First-principles data

## interstitial H near the interface of amorphous Al2O3 on amorphous SiO2, 3.6 Å into the amorphous SiO2 from interface 1, bonded to 1 O at charge +1, bonded to 1 Si at charge -1
TASK results
remark: one site in one model; its depth differs with its charge; the same calculation in HSE06 missed its lab check
transition level above valence band of amorphous Al2O3 (+1/-1): 3.28 eV